Simulation summary

reaction Ru(EtCp)(dmpd)* → Ru(cyclo[C(CH2CH2)CHCHCHCH])(dmpd)* + H* on Ru(10-11), dmpd: 2,4-dimethylpentadienyl by harmonic transition-state theory on rev-vdW-DF2 (remark: this method missed its lab check on barriers; an adsorbate's ring lies on the surface, and has nearly left its metal) → log10 of the reverse reaction rate per site in s⁻¹ at unit coverages and 300 °C -24.7